harmonic transition-state theory on r²SCAN+rVV10//rev-vdW-DF2 predicts that the reaction MoH2Cp2* → MoH2(Cp)* + (Cp)* on Mo(110) precovered with 4.6 H per nm² (1.75 nm² cell) (remark: the same calculation in rev-vdW-DF2 missed its lab check on clean surfaces' barriers; may be too fast, as any rise to the separated fragments isn't counted) has a log10 of the forward rate constant in s⁻¹ (200 °C) of 9.4, a log10 of the forward rate constant in s⁻¹ (300 °C) of 10.1, a log10 of the forward rate constant in s⁻¹ (400 °C) of 10.5 and a log10 of the reaction probability per collision from the gas (300 °C, if the layer doesn't block it) of 0.0.

harmonic transition-state theory on optB88-vdW//rev-vdW-DF2 gives the reaction Ru(Me-amd)2(CO)2* → Ru(CH3NC(CH2)NCH3)(Me-amd)(CO)2* + H* on Ru(10-11) (Me-amd: N,N'-dimethylacetamidinate) (remark: the same calculation in rev-vdW-DF2 missed its lab check on barriers) a log10 of the forward rate constant in s⁻¹ (200 °C) of 10.2, a log10 of the forward rate constant in s⁻¹ (300 °C) of 10.7, a log10 of the forward rate constant in s⁻¹ (400 °C) of 11.1, a log10 of the backward rate constant in s⁻¹ (300 °C, per site at unit coverages) of 7.9 and a log10 of the reaction probability per collision from the gas (300 °C) of 0.0.

harmonic transition-state theory on rev-vdW-DF2 predicts that H-H bond scission in adsorbed H2 to give 2 H* on Rh(211) precovered by 15.0 H nm⁻² (A = 1.07 nm²) (remark: this method missed its lab check on clean surfaces' barriers; a pose with a barely broken bond is lower; an adsorbed state may be short-lived; only a state on top of the layer, and a chemisorbed one may have been missed; it may split as it lands; getting through the layer probably has a higher barrier) has a log10 of the forward rate constant in s⁻¹ (200 °C) of 10.9, a log10 of the forward rate constant in s⁻¹ (300 °C) of 10.7 and a log10 of the forward rate constant in s⁻¹ (400 °C) of 10.5.